[r2SCAN+D3(BJ)] AgInTe2 in R3m (remark: doubtful: it includes the strain energy of another functional's geometry): enthalpy of formation = -0.27 eV atom⁻¹; vs experiment: AgInTe2 (I-42d): formation enthalpy -123 kJ/mol
[GGA-PBE] orthorhombic SnGe in Fmmm, at a (001) biaxial strain of +3%: unit cell dimension a = 5.647 Å, b lattice parameter = 6.284 Å, lattice parameter c = 11.11 Å